Computed values

added Ge atom in a-Ta50N32O18, relaxed from the largest voids, site-averaged | PBEsol on r2SCAN geometries (remark: not checked against measurements; a learned potential made the glass) | solution energy with bulk germanium as the reference state: 0.57 eV
TaN (P-62m), substitutional Ag on the N site, chemical-potential range limited by precipitation of the pure elements or by vacancies forming spontaneously, without other compounds as competing phases | r2SCAN (remark: not checked against measurements; may not be converged with the cell's size) | heat of solution of bulk silver at the Ta-rich limit: 7.99 eV | heat of solution of bulk silver at the N-rich limit: 10.69 eV
NbC (Fm-3m), boron trapped by the carbon vacancy, B coordinated by 6 Nb, vacancy formation energy included, referenced to α-rhombohedral B and elemental C | RPBE on rescaled r2SCAN geometries (remark: not checked against measurements; the defect's cell may have distorted, which slightly raises its energy) | solution energy E_sol excluding zero-point energy: 0.15 eV
added Pt atom in a-Si2N2O, charge state q = 0, lowest-energy site per supercell, averaged over supercells | r2SCAN (remark: not checked against measurements; a learned potential made the glass; the guest binds to a flaw of the glass in some cells) | solution energy with bulk platinum as the reference state: 1.42 eV | E_sol (ref. free Pt atom): -4.25 eV
WN (Pm-3m), La on W's site | PBEsol on r2SCAN geometries (remark: not checked against measurements) | dissolution energy of La with elemental bulk La and W as reference states: 4.12 eV
TiSi (Pnma), interstitial V | RPBE on r2SCAN geometries (remark: not checked against measurements) | E_sol(V) vs. bulk V: 4.39 eV
TiSi2 (Fddd), iodine trapped by the silicon vacancy, I coordinated by 5 Ti and 9 Si, vacancy formation energy included, I referenced to I2 gas and removed Si to elemental Si | r2SCAN (remark: not checked against measurements) | solution energy E_sol excluding zero-point energy: 2.63 eV | ZPE-corrected solution energy: 2.66 eV
Cu (Fm-3m), substitutional K atom | RPBE on r2SCAN geometries (remark: not checked against measurements) | E_sol(K) vs. bulk K: 3.95 eV